Relaxed structures from a DFT study of an As vacancy near the interface of Al2O3 on In0.5Ga0.5As(110)

They can include metastable forms and reference structures, such as a clean host or a free molecule. Learned potentials proposed many of the starting structures, and made any amorphous part.

A periodic cell (Al120As107Ga60H8In48O180, charge -3), relaxed in HSE06:
523
Lattice="11.849 12.4576 0 -11.849 12.4576 0 0.4713 -0.3127 30.4117" pbc="T T T"
As -4.451 8.234 0.224
As 1.624 8.231 0.209
As 7.367 8.273 0.187
As 1.66 16.58 0.167
As 1.642 20.691 0.205
As -10.222 12.442 0.331
As 1.64 12.437 0.327
As 1.518 4.133 0.364
As -4.033 16.606 0.441
Ga 3.046 6.145 0.517
As 7.82 16.606 0.475
Ga 3.108 18.645 0.516
Ga -2.887 10.025 0.745
Ga 8.951 10.04 0.746
Ga -2.783 14.368 0.667
Ga 9.101 14.407 0.748
Ga -2.952 18.918 0.678
Ga -2.911 6.435 0.758
As -4.107 12.277 0.823
Ga -9.115 10.305 0.867
Ga 2.729 10.287 0.872
As 7.771 12.305 0.859
Ga 2.76 14.547 0.919
Ga -9.141 14.567 0.944
H -3.297 12.287 2.106
H 8.589 12.3 2.137
In 0.223 16.578 2.371
In -5.761 8.196 2.519
In 0.292 8.18 2.483
In 6.036 8.195 2.471
In 0.163 12.343 2.511
In -11.669 12.376 2.541
In -5.759 16.614 2.502
In 0.274 20.68 2.453
As 4.415 6.151 2.58
As -1.357 14.478 2.638
As -7.404 14.567 2.642
In 6.137 16.611 2.574
As 4.45 18.611 2.606
As -1.402 18.652 2.561
As -1.385 22.709 2.65
As -1.351 2.033 2.739
In 0.284 4.116 2.718
As -1.395 6.173 2.666
As -7.438 10.238 2.651
As -1.38 10.216 2.653
As 4.41 10.259 2.653
In -6.021 12.392 2.713
As 4.47 14.56 2.66
In 5.874 12.389 2.754
As -4.196 8.185 4.636
As 7.644 8.236 4.556
As -4.232 12.352 4.647
As 1.714 12.361 4.64
As -4.203 16.537 4.61
As 1.68 16.549 4.591
Ga -2.834 18.617 4.628
As 1.729 20.659 4.632
Ga 3.112 6.052 4.69
As 1.725 8.158 4.668
Ga 3.04 10.244 4.737
Ga -8.81 10.312 4.735
Ga -2.856 10.267 4.664
Ga 8.993 10.304 4.666
As -10.139 12.402 4.675
As 7.627 12.403 4.721
Ga -2.867 14.448 4.65
Ga -8.797 14.55 4.742
Ga 3.052 14.476 4.723
As 7.695 16.536 4.667
Ga 3.116 18.588 4.679
Ga -2.726 6.143 4.819
Ga 9.093 14.467 4.844
As 1.63 4.093 5.029
As 4.522 6.188 6.69
In 0.006 8.095 6.685
In -5.819 8.204 6.702
In 6.082 8.234 6.662
As -1.499 10.263 6.715
In 0.088 12.339 6.699
In 11.869 12.472 6.722
As -7.344 14.382 6.723
As -1.505 14.423 6.72
In -5.834 16.512 6.694
In 0.076 16.514 6.67
In 6.078 16.51 6.737
As -1.504 18.598 6.714
As 4.451 18.568 6.743
In 0.077 20.687 6.666
As -1.499 22.775 6.717
As -1.292 2.263 6.831
As -1.287 5.838 6.807
As -7.41 10.274 6.763
As 4.44 10.285 6.763
In -5.78 12.332 6.754
In 6.016 12.362 6.788
As 4.432 14.457 6.775
In 1.276 4.054 8.047
Ga 2.88 6.115 8.56
Ga -8.985 14.441 8.617
Ga -2.804 6.131 8.732
As 1.652 8.28 8.723
As -4.228 8.187 8.777
As 7.615 8.197 8.784
Ga -8.835 10.227 8.802
Ga -2.881 10.271 8.776
Ga 3.014 10.304 8.802
Ga 8.965 10.279 8.776
As -10.191 12.261 8.765
As 1.66 12.383 8.796
As 7.607 12.355 8.848
Ga -2.885 14.423 8.798
Ga 3.02 14.445 8.821
Ga 9.045 14.397 8.754
As -4.248 16.492 8.789
As 1.643 16.501 8.782
As 7.652 16.49 8.82
Ga -2.89 18.569 8.786
Ga 3.029 18.557 8.768
As 1.656 20.613 8.753
As -4.239 12.347 8.854
In -0.02 4.014 10.545
As 4.311 6.082 10.67
In 5.937 8.121 10.808
In -5.835 8.177 10.841
In 0.061 8.161 10.795
As -7.427 10.248 10.845
As 4.419 10.257 10.847
In 11.918 12.364 10.844
As -7.57 14.424 10.767
In -5.945 16.469 10.803
In 6.014 16.467 10.847
As 4.427 18.553 10.806
In 0.057 20.656 10.825
As -1.542 22.734 10.848
As -1.587 1.934 10.931
As -1.576 6.113 10.902
As -1.541 10.255 10.851
In 0.067 12.325 10.877
In 5.985 12.346 10.904
In -5.931 12.399 10.871
As -1.536 14.406 10.891
As 4.388 14.415 10.899
In 0.065 16.476 10.882
As -1.528 18.558 10.872
As 1.613 4.018 12.756
Ga 3.022 6.058 12.761
Ga -3.021 10.297 12.837
Ga 8.827 10.269 12.834
Ga 3.063 18.559 12.844
Ga -2.971 6.084 12.918
As 7.515 8.138 12.923
As 1.689 8.168 12.854
Ga 3.097 10.224 12.927
Ga -8.749 10.251 12.924
As -10.146 12.303 12.922
As 1.705 12.291 12.948
Ga -8.829 14.428 12.91
Ga -2.964 14.393 12.932
As -4.368 16.46 12.925
As 1.711 16.478 12.941
Ga -2.983 18.513 12.888
As 1.696 20.637 12.871
As -4.324 8.169 12.979
As -4.389 12.364 13.004
Ga 3.057 14.381 12.997
Ga 8.894 14.358 12.972
As 7.521 16.458 12.993
As 7.463 12.329 13.058
In -0.065 8.165 14.779
As -1.633 10.225 14.834
In -0.068 20.625 14.791
As -1.63 22.68 14.827
As -1.422 1.961 14.947
In 0.156 4.024 14.923
As -1.542 6.03 14.938
As 4.281 6.082 14.906
In -0.022 12.256 14.903
In 11.835 12.261 14.877
As -1.438 14.417 14.918
As -1.556 18.491 14.917
In 5.95 8.104 15.037
As 4.456 10.246 15.041
As -7.398 10.269 15.041
In -5.947 16.474 15.04
In 0.125 16.482 15.01
As 4.303 18.548 14.979
In -5.903 8.136 15.072
As -7.478 14.382 15.085
As 4.401 14.374 15.147
In 5.928 16.476 15.086
In -5.711 12.376 15.325
In 6.142 12.34 15.367
Ga 2.519 6.32 16.635
Ga 2.504 18.788 16.668
Ga -9.126 9.937 16.758
Ga 2.724 9.911 16.752
Ga -2.918 10.242 16.929
Ga 8.938 10.247 16.924
As -4.037 16.302 16.909
Ga -2.879 6.014 17
As -10.229 12.214 16.968
As 1.63 12.202 16.972
Ga -9.07 14.398 16.986
Ga 2.78 14.384 17.015
As 7.84 16.292 16.952
Ga -2.903 18.477 16.981
As 1.035 8.18 17.065
As 1.031 20.654 17.075
As -4.297 8.058 17.188
As 7.544 8.063 17.173
Ga -2.425 14.284 17.166
Ga 9.48 14.273 17.206
As 1.421 4.136 17.27
As 1.413 16.588 17.315
As -4.069 12.413 17.426
As 7.803 12.411 17.446
O 3.529 6.649 18.234
H -8.385 9.473 18.209
H 3.463 9.465 18.213
H -4.782 16.334 18.224
O -1.499 9.969 18.298
H 7.113 16.331 18.28
O 3.514 19.108 18.261
O -1.496 22.436 18.296
O -1.165 2.767 18.436
O -1.212 15.193 18.415
O -1.923 5.523 18.833
O -1.94 17.967 18.811
O -8.457 13.925 18.893
O 3.391 13.919 18.907
Al -0.597 4.367 19.009
Al -0.639 16.786 18.972
O -1.396 12.87 19.1
O 10.461 12.896 19.084
O -6.879 16.565 19.113
O 4.965 16.569 19.119
Al -0.824 11.31 19.214
Al 11.022 11.327 19.207
Al 3.852 7.998 19.349
Al -9.74 12.607 19.3
Al 2.106 12.594 19.31
Al 3.802 5.365 19.378
Al 3.8 17.826 19.401
Al 3.85 20.46 19.366
Al -4.79 8.478 19.632
Al 7.062 8.474 19.624
O -6.596 9.101 19.595
O 5.257 9.095 19.589
Al -2.092 9.114 19.75
O -3.773 9.9 19.698
O 8.077 9.895 19.699
Al -2.088 21.576 19.745
O 0.821 11.168 19.782
O 0.819 23.64 19.78
Al -0.713 1.799 19.943
O -3.069 7.679 19.881
Al -0.723 14.238 19.934
O -3.061 20.134 19.862
Al -7.845 15.191 19.963
Al 4.006 15.19 19.975
O -5.548 11.607 20.096
O 6.298 11.608 20.095
O 2.793 4.145 20.209
Al -2.852 6.042 20.247
O -8.596 11.285 20.218
O 3.253 11.272 20.219
O 2.794 16.598 20.222
Al -2.849 18.498 20.236
O 1.099 1.377 20.259
O 2.301 8.376 20.315
O 1.093 13.827 20.257
O 2.306 20.854 20.323
O 0.73 5.744 20.439
O 4.554 6.634 20.388
Al -6.939 10.64 20.394
Al 4.912 10.633 20.39
O -5.915 14.803 20.423
O 5.929 14.802 20.425
Al -5.625 16.524 20.371
Al 6.224 16.525 20.371
O 4.553 19.097 20.404
O -4.507 5.417 20.52
Al 1.94 10.101 20.547
O -4.504 17.871 20.508
O 0.754 18.226 20.465
Al 1.938 22.578 20.548
O -0.916 3.61 20.696
O -0.55 8.547 20.696
O -0.919 16.063 20.671
O -0.55 21.013 20.698
O -1.756 10.73 20.786
O 10.092 10.745 20.778
Al -3.719 11.232 20.769
Al 8.126 11.235 20.762
Al -5.515 13.179 20.771
Al 6.331 13.179 20.773
Al 0.819 7.42 20.899
Al 0.83 19.897 20.914
O -3.788 13.021 21.126
O 8.058 13.023 21.129
O -5.116 7.984 21.411
O 6.74 7.979 21.403
Al 1.673 4.656 21.475
Al 5.892 6.397 21.544
Al 1.676 17.122 21.483
Al -5.953 6.396 21.554
O -1.168 13.688 21.702
O 10.678 13.684 21.701
O -8.306 14.635 21.651
O 3.54 14.63 21.661
Al 1.852 1.817 21.779
Al 1.846 14.278 21.776
O -1.997 18.406 21.849
O -2.007 5.949 21.862
O -6.448 17.042 21.862
O 5.398 17.041 21.865
Al -0.632 9.957 21.983
Al -0.637 22.425 21.979
O 5.006 10.214 22.148
O -6.605 12.901 22.078
O 5.245 12.899 22.081
Al -1.606 4.221 22.217
O 1.231 9.972 22.165
O -6.847 10.219 22.153
Al -2.82 13.902 22.242
Al 9.027 13.901 22.248
Al -1.593 16.678 22.204
O 1.227 22.44 22.164
O -4.073 10.52 22.407
O 7.777 10.521 22.401
O 1.143 3.236 22.5
O 1.135 15.696 22.497
Al -5.362 9.28 22.569
Al 6.491 9.276 22.562
O -3.074 15.636 22.604
O 8.768 15.633 22.616
O 2.625 5.467 22.719
O 0.589 7.116 22.725
O 2.626 17.925 22.734
O 0.594 19.596 22.74
Al -1.199 7.173 22.996
O -10.424 12.995 22.955
O 1.425 12.995 22.955
Al -7.029 14.464 22.974
Al 4.82 14.459 22.984
Al -1.197 19.638 22.987
O 5.168 6.651 23.125
Al -0.369 12.903 23.06
Al 11.479 12.905 23.06
O 5.176 19.105 23.138
O -1.402 8.902 23.2
O -1.41 21.366 23.192
Al 4.323 5.073 23.315
O -0.779 11.262 23.299
O 11.066 11.265 23.299
Al 4.778 11.644 23.263
Al -7.074 11.65 23.265
Al 4.325 17.529 23.322
O -0.698 4.412 23.707
Al 1.985 9.694 23.734
O -2.883 12.925 23.717
O 8.963 12.927 23.725
O -0.697 16.87 23.705
Al 1.982 22.155 23.734
Al 1.974 6.652 23.914
O 2.904 8.213 23.852
O -5.38 14.472 23.865
O 6.465 14.464 23.878
Al 1.977 19.117 23.921
O 2.91 20.678 23.856
Al -3.87 11.42 23.957
Al 7.979 11.419 23.951
O -7.556 15.911 24.018
O 4.295 15.91 24.026
O 3.216 10.94 24.145
O -8.645 10.953 24.145
Al -4.222 15.799 24.099
Al 7.622 15.79 24.116
O -5.681 8.749 24.197
O 6.168 8.747 24.189
O -5.566 11.743 24.196
O 6.283 11.737 24.198
O -7.75 13.238 24.152
O 4.099 13.23 24.157
Al 0.482 3.022 24.279
Al 0.484 15.483 24.285
O -0.65 1.587 24.368
Al 4.543 7.677 24.4
O -0.647 14.045 24.367
Al 4.545 20.135 24.407
Al -9.492 13.043 24.483
Al 2.357 13.051 24.482
O -1.71 6.725 24.619
Al -1.11 10.065 24.603
O -4.905 17.242 24.645
O -1.707 19.188 24.609
Al -1.114 22.523 24.599
O 6.941 17.234 24.662
O 2.078 2.268 24.941
O 3.624 6.05 24.9
O 0.716 9.716 24.922
O 2.08 14.73 24.939
O 3.623 18.513 24.908
O 0.712 22.173 24.921
O -2.96 10.315 24.961
O 8.885 10.313 24.957
Al -2.319 13.774 25.227
Al 9.531 13.772 25.24
Al -0.596 5.36 25.254
Al -5.798 13.195 25.252
Al 6.042 13.18 25.268
O -3.007 15.41 25.343
Al -0.593 17.822 25.25
O 0.927 6.415 25.392
O 8.842 15.408 25.357
O 0.925 18.882 25.396
Al -8.136 15.272 25.551
Al 3.711 15.278 25.56
O 0.256 3.862 25.837
O 0.263 16.327 25.845
Al -5.275 8.515 25.915
Al 6.572 8.523 25.907
Al -8.523 11.074 25.996
Al 3.333 11.073 25.989
O -9.793 12.3 26.047
O 2.064 12.301 26.043
O -4.101 12.975 25.951
O 7.745 12.974 25.966
O -4.298 7.023 26.082
O -7.008 8.188 26.128
O 4.84 8.194 26.119
O -4.301 19.488 26.07
Al -2.551 19.511 26.146
Al -2.548 7.045 26.162
O -6.905 11.467 26.296
O 4.948 11.487 26.3
O -6.813 14.29 26.317
O 5.031 14.293 26.326
Al -4.978 17.789 26.28
Al 6.87 17.783 26.298
O -1.057 10.331 26.375
O -1.061 22.797 26.369
Al 3.799 5.635 26.633
Al 3.797 18.098 26.639
O 3.011 4.007 26.719
O 3.007 16.472 26.724
O -1.628 18.128 26.747
O -1.612 5.67 26.763
O 2.539 9.744 26.826
Al 0.67 9.966 26.778
Al -2.841 10.115 26.787
Al 9.006 10.125 26.784
O 2.535 22.198 26.828
Al 0.665 22.431 26.777
O -4.688 9.835 26.919
O 7.159 9.841 26.915
O -1.739 13.908 26.872
O 10.118 13.911 26.885
O 5.391 5.462 27.059
Al 1.199 6.833 27.145
O 5.387 17.917 27.071
Al 1.196 19.302 27.146
Al 1.336 3.682 27.22
Al -2.844 15.533 27.151
Al 9.009 15.532 27.166
Al 1.337 16.15 27.247
O -2.375 8.387 27.282
O -2.379 20.851 27.27
O 2.917 6.99 27.416
O 2.914 19.449 27.426
Al 3.755 8.592 27.508
O -4.099 16.786 27.473
O 7.75 16.784 27.493
Al 3.754 21.052 27.513
O 0.322 8.294 27.578
O 0.314 20.759 27.581
Al -6.073 10.753 27.677
Al 5.778 10.758 27.678
Al -3.906 12.824 27.717
Al 7.944 12.826 27.731
O 0.966 2.009 27.83
Al -10.078 12.8 27.849
Al 1.774 12.801 27.839
O 0.959 14.457 27.815
O 0.78 5.273 27.943
O 0.761 17.75 27.943
O -2.754 11.493 27.962
O 0.515 11.478 27.956
O 9.096 11.494 27.971
O 0.512 23.934 27.959
Al -6.87 13.689 28.067
Al 4.98 13.693 28.075
O -8.43 13.016 28.222
O 3.417 13.025 28.233
Al -0.748 14.336 28.245
Al -0.744 1.881 28.269
O -1.425 3.533 28.317
O -5.545 12.358 28.272
O 6.303 12.359 28.283
O -3.783 14.47 28.264
O 8.073 14.469 28.282
O -1.426 15.989 28.303
Al -0.976 17.691 28.341
Al -0.956 5.229 28.361
O -7.078 9.596 28.468
O 4.77 9.597 28.46
Al -1.161 8.263 28.628
Al -1.175 20.731 28.62
Al -1.11 11.497 28.788
Al 10.74 11.504 28.802
Al -4.874 15.797 28.852
Al 6.986 15.791 28.877
O 5.461 15.05 29.006
O -6.396 15.056 28.984
O -1.3 6.623 29.35
O -1.326 19.083 29.334
O -1.258 9.829 29.478
O -1.137 13.18 29.49
O 10.724 13.179 29.508
O -1.261 22.288 29.482
H 4.526 5.787 29.719
H 4.64 18.336 29.763
